Simulation summary

formula; space group; case; functional; remark; result
monoclinic hafnium dioxide; P2₁/c, no. 14; zirconium replacing hafnium neighboring a missing oxygen atom, O site with Hf coordination number 4 and average bond distance 2.20 Å, supercell moment 1 μB for charge +1, 0 μB for charge 0, metastable atomic arrangement for charge +1; HISS; such values missed their lab check; "relaxation energy in charge state +1, from the equilibrium geometry of charge state 0 1.04 eV; dimensionless Huang–Rhys coupling constant S for the defect relaxing in charge state +1 from its charge 0 geometry 30; effective mode energy in charge state +1, one-dimensional +1/0 configuration coordinate 28 meV; relaxation energy in charge state 0, from the equilibrium geometry of charge state +1 1.03 eV; dimensionless Huang–Rhys coupling constant S for the defect relaxing in charge state 0 from its charge +1 geometry 29; effective mode energy in charge state 0, one-dimensional +1/0 configuration coordinate 29 meV"
reduced-density amorphous InGaZnO₄ (ρ = 5.24 g cm⁻³); -; "O atom (bonded to 2 In and 1 Zn; 1.97 Å from the defect) at interstitial H (charge -1; as a hydroxyl; nearest metals Zn at 2.3 Å, Zn at 2.6 Å, In at 2.9 Å, In at 3.0 Å and In at 3.3 Å)"; r²SCAN; "not checked against measurements; a learned potential made the glass; metals trap two of the electrons, and in HSE06 such forms are almost never as stable as charge +1; without the cell's charged background, about 0.2 eV higher per unit of positive charge; with the core hole its sign may differ"; "initial-state ΔBE(O 1s) vs. the O mean in the defect-free film -0.42 eV; initial-state contribution to the O 1s binding energy shift, referenced to the same atom with no defect present 0.34 eV"
W (tungsten); Im3̄m, no. 229; randomly placed interstitial O atoms, c = 12.0/100 per lattice site; GGA-PBEsol; not fully relaxed; N(EF) 0.50 states/(eV atom)
V_O near the m-HfO₂(001)/a-SiO₂ interface; -; d = 0.6 Å from interface 2 into a-SiO₂, first shell 1 Hf / 1 Si; HSE; "one site in one model; this method missed its lab check"; "vertical level above the valence band of monoclinic HfO₂, charge -1 to 0 4.13 eV; structural relaxation energy after vertical charging, q = -1 to q = 0 1.15 eV; configuration-coordinate difference ΔQ between the 0 and -1 charge states 4.1 amu^½ Å"
O vacancy close to the o-Hf₀.₅Zr₀.₅O₂(100)/a-SiO₂ heterointerface; -; site in the amorphous SiO₂ film, 1.9 Å off interface 1, CN = 2 (Si); HSE; "one site in one model; a metastable level; this method missed its lab check"; "trap level Et(+1/0) referenced to EV of orthorhombic Hf₀.₅Zr₀.₅O₂ 1.15 eV; transition level below conduction band of orthorhombic Hf0.5Zr0.5O2 (+1/0) 4.41 eV; E(+1/0) − EV, with EV of amorphous SiO₂ 1.67 eV; depth of the (+1/0) defect level below the conduction band edge of amorphous SiO₂ 5.80 eV"
Σ25 (710)[001] symmetric tilt grain boundary in diamond-cubic Si; -; -; HSE; not checked against measurements; interfacial work of separation 2.37 J/m2
hydroxylated m-ZrO₂(1̄11), bridging OH coverage 4.5 nm⁻²; -; "tricarbonyl(trimethylenemethane)ruthenium adsorbed on a full inhibitor layer of trimethoxy(propyl)silane (bound by Si(nPr)(OMe)3 + H* → SiC5H13O2* + CH4O; 2.3 per nm²), 1.33 nm² supercell"; r²SCAN+rVV10; "not checked against measurements; includes a rearrangement of the surface"; energy of molecular adsorption, with negative values meaning bound -0.52 eV
pristine ruthenium (0001) substrate; -; "surface Ru atom (bonded to H and 9 Ru; level with the adsorbate-free surface's top heavy atom) beside the adsorbed product of the step SiMe3(NMe2) → SiMe3* + NMe2*, surface coverage 0.99 nm⁻²"; PBEsol ΔSCF on r²SCAN+rVV10 geometries; "its lab check passed, but had no case like this; the product may have lower forms"; "Ru 3d5/2 core-level binding energy relative to EF (calibrated against one experimental peak) 279.69 eV; ΔBE(Ru 3d5/2) vs. the substrate peak -0.30 eV"
amorphous In-Zn mixed oxide with a molar In-to-Zn ratio of 1:5; -; "Zn atom (bonded to 4 O and 1 H; to 4 O without the defect; 1.78 Å from the defect) at an O vacancy holding two H (charge 0; as two H on metals; the missing O was bonded to 1 In and 3 Zn; nearest metals Zn at 2.0 Å, Zn at 2.1 Å, In at 2.4 Å, Zn at 2.6 Å and Zn at 2.6 Å)"; HSE06 on r²SCAN geometries; "such values missed their lab check; a learned potential made the glass"; ⁶⁷Zn NMR quadrupolar coupling parameter C_Q 29.5 MHz
(Gd, Ti)-codoped Hf₀.₅Zr₀.₅O₂ in the antipolar Pbca structure (6.25% and 3.12% cation substitution, respectively, with compensating vacancies at 1.56% of O sites); -; zero external stress, random alloy modelled by one Zr₁₅Hf₁₄Gd₂TiO₆₃ SQS; LDA; not checked against measurements; "smallest pseudocubic lattice constant 4.999 Å; intermediate pseudocubic lattice parameter 5.022 Å; pseudocubic long-axis length 5.205 Å"
α-quartz SiO₂(0001) (9.7 geminal silanols per nm²) with adsorbed NbCl₅; -; non-dissociative adsorption, θ = 0.70 nm⁻²; ωB97M-V//r²SCAN+rVV10; the same calculation in r2SCAN+rVV10 missed its lab check; adsorption energy (negative if bound) -1.00 eV
a 3-atom Cu cluster on bare InP(110); -; lowest flat-lying form; r²SCAN+rVV10; "may include a change of the surface itself; an atom lies within the surface; the flat form isn't level"; "minimum Cu–Cu distance within the cluster 2.36 Å; closest contact with a surface P atom 2.19 Å; net atomic charge summed over the cluster, Bader method 0.37 e; cluster net spin magnetic moment from Hirshfeld analysis 0.0 μB; metal–support adhesion energy of the whole cluster, with the free cluster held in its adsorbed shape (positive if bound) 6.35 eV"
interstitial O in amorphous Ga-Zn oxide (Ga:Zn = 5:1); -; at a site where it rests at charge 0 as a peroxide ion, with O bonded to Ga at 1.94 Å, Ga at 2.27 Å, and O bonded to Ga at 1.92 Å, Zn at 2.25 Å, Ga at 2.32 Å; HSE06 (relaxed in HSE06); "a learned potential made the glass; not checked against measurements, and a related check on crystals missed; one site in one model"; effective two-electron correlation energy (U_eff) 0.03 eV
amorphous phase of In-Ga-Zn-O with 1:3:6 cation stoichiometry; -; "O atom (bonded to 1 Ga and 3 Zn; 3.28 Å from the defect) at an O vacancy (charge +2; the missing O was bonded to 1 Ga and 3 Zn; nearest metals Ga at 2.1 Å, Zn at 2.4 Å, Zn at 2.4 Å, Zn at 2.6 Å and Zn at 2.9 Å)"; HSE06 on r²SCAN geometries; "such values missed their lab check; a learned potential made the glass; includes a lasting rearrangement of the glass"; C_Q(¹⁷O) -4.35 MHz
pristine rhodium (111) substrate; -; Mo atom (bonded to 2 O and 2 Cl, and to Rh of the surface) of intact adsorbed MoO2Cl2, surface coverage 1.01 nm⁻²; PBEsol ΔSCF on r²SCAN+rVV10 geometries; "not checked against measurements; at best metastable, as a reacted form is lower; less sure for a transition metal in a compound"; binding-energy shift ΔEB of the Mo 3d5/2 level from that of Mo bound to 2 O and 2 Cl in gaseous MoO₂Cl₂ after addition of the adsorbate-free surface's work function φ -4.40 eV
the gas-phase ion-pair formation e⁻ + RuCp(allyl)(CO) → RuCp(CO)⁺ + allyl⁻ + e⁻; -; -; ωB97M-V//ωB97X-D3(BJ); not checked against measurements; thermodynamic threshold energy at 0 K 9.47 eV
one Mo atom on free-standing monolayer 1H-MoS2 with one S vacancy in the upper face, at 4% biaxial tension; -; -; RPBE on r²SCAN+rVV10 geometries; "the same calculation in r2SCAN+rVV10 missed its lab check; the top is a crossing of two electronic states; a lower path may be missing"; "ΔETS for atom permeation, referenced to the gas-phase atom -1.32 eV; energy at the top of the pass-through path measured from the adatom state on the pristine monolayer -0.22 eV"
gas-phase dissociative ionization e⁻ + SiF3(NEtMe) → SiF3 + NEtMe⁺ (rearranged) + 2 e⁻; -; -; r²SCAN-D4//ωB97X-D3(BJ); not checked against measurements; thermodynamic threshold energy at 0 K 9.52 eV
gaseous MoHCl4; -; name: tetrachlorohydridomolybdenum; ωB97M-V//ωB97X-D3(BJ); -; "E(cation//rearranged cation) − E(cation//neutral) -0.96 eV; ΔE_relax (anion, neutral geometry → anion geometry) -0.67 eV"
pristine copper (111) substrate; -; "surface Cu atom (bonded to 9 Cu, and to 2 C of the adsorbate; level with the adsorbate-free surface's top heavy atom) beside intact adsorbed hexafluorobutadiene, surface coverage 1.14 nm⁻²"; r²SCAN on r²SCAN+rVV10 geometries; -; "ground-state partial charge on Cu from Bader analysis 0.08 e; final-state partial charge on Cu from Bader analysis, including the charge of the core hole 0.58 e"
Co; P63/mmc; O migration by the interstitial mechanism, ferromagnetic, in the fastest direction, nearly isotropic, under 1 bar of O2, as if the solution stayed dilute and no compound formed; PBEsol + harmonic transition-state theory on rescaled RPBE geometries and vibrations; the same calculation in RPBE missed its lab check on diffusivities; "log10 P (permeability in atoms/m/s, T = 100 °C) 5.5; log10 P (permeability in atoms/m/s, T = 400 °C) 11.1; log10 P (permeability in atoms/m/s, T = 800 °C) 13.7"
amorphous phase of In-Ga-Zn-O with 1:2:1 cation stoichiometry; -; "O atom (bonded to 2 In and 1 Ga; 3.19 Å from the defect) at interstitial H (charge +1; as a hydroxyl; nearest metals Ga at 2.5 Å, In at 2.7 Å, Zn at 2.7 Å, In at 2.9 Å and Ga at 2.9 Å)"; LAK on r²SCAN geometries; "such values missed their lab check; a learned potential made the glass"; C_Q(¹⁷O) -3.95 MHz
α-In₂Se₃-like monolayer Ga₂S₃; -; in a form that is polar, but stacked as AbBaC, on its own relaxed lattice; r²SCAN; not checked against measurements; energy difference ΔE with respect to the polar phase 5.03 meV per 5-atom cell
Ir/Ir(211); -; surface cell area 1.09 nm²; RPBE//rev-vdW-DF2; "not checked against measurements; lies above a mixture of thinner and denser layers in rev-vdW-DF2"; "mean formation energy per adsorbate at 3.7 per nm², against Ir(s) 0.15 eV; mean formation energy per adsorbate at 9.1 per nm², against Ir(s) 0.08 eV; mean formation energy per adsorbate at 12.8 per nm², against Ir(s) 0.07 eV; mean formation energy per adsorbate at 14.6 per nm², against Ir(s) 0.06 eV"